ordered Ga$_{0.875}$Al$_{0.125}$N (space group Cm, No. 8), at 8 GPa by mBJ => conduction-band effective mass 0.27 m_e
FeCo2PtNi4 (space group Pmmm) by PBEsol+SOC => near-Fermi-level density of states (DOS, window half-width ≈ 0.2 eV) 1.128 states/eV per atom, maximum site-projected spin moment 2.705 μB, magnitude of the largest atomic orbital magnetic moment 0.102 μB
AuCl$_{3}$ (space group P2$_{1}$/c, No. 14), at 8 GPa by GLLB-SC => conduction-band effective mass 1.47 m_e
Ir$_{7}$Ga$_{3}$ (space group C2/m, No. 12) by GAM (remark: doubtful: it includes the strain energy of another functional's geometry) => enthalpy of formation -0.19 eV atom⁻¹
PbRuO$_{3}$ (space group Pnma, No. 62) by PBEsol+DMFT => largest paramagnetic-state d-shell local moment at long times 0.867 μB, maximum short-time (τ = 0) d-shell moment 1.699 μB, ratio of the quasiparticle effective mass to the band mass 1.930
NiTeBr (space group R3m, No. 160) by rVV10 => near-Fermi-level density of states (DOS, window half-width ≈ 0.2 eV) 0.818 states/eV per atom, avg. Fermi velocity v$_{F}$ 3.222 10⁵ m/s
Fe$_{3}$Pt$_{2}$Ni$_{5}$ (space group P4/mmm, No. 123) by GGA-PBEsol => calculated electronic band gap 0.00 eV
calcium ferrite-type NaTi$_{2}$O$_{4}$ by WC => magnetic moment 0.12 μB per atom
CuVO3 (space group Im-3) by GGA-PBEsol => cell volume per atom 9.4 Å³/atom
Sr2Cu2O5 (space group Pbam), -2.4% uniaxial strain along [100] by GGA-PBEsol => near-Fermi-level density of states (DOS, window half-width ≈ 0.4 eV) 0.571 states/eV per atom, strain energy per atom 3.047 meV atom⁻¹, uniaxial normal stress (compression negative) -3.379 GPa
FeRuPt$_{4}$Ni$_{4}$ (space group P4mm, No. 99), +1.5% biaxial strain in the (110) plane by LDA => magnetic moment 0.57 μB per atom
C2H12B2N2 (space group P21/c), at 2 GPa by HSE06+D3 => maximum first-shell bond length around hydrogen 1.222 Å
PbBiPO$_{6}$ (space group P312, No. 149) by LDA => hole effective mass (harmonic mean over directions) 0.756 m_e, polycrystalline shear modulus in the Voigt-Reuss-Hill approximation 42.09 GPa, Young's modulus E in the Hill approximation 112.4 GPa, second-order elastic constant C$_{11}$ 232.4 GPa, second-order elastic constant C$_{12}$ 143.7 GPa
Na3ReO4 (space group Imm2) by HSE (remark: doubtful) => conduction-band effective mass 4.82 m_e
Sr$_{2}$TiNbO$_{6}$ (space group I4/m, No. 87) by vdW-DF2 => cell volume per atom 13.4 Å³/atom
ZrAgZn (space group P$\bar{6}$2m, No. 189) by LDA => cell volume per atom 17.3 Å³/atom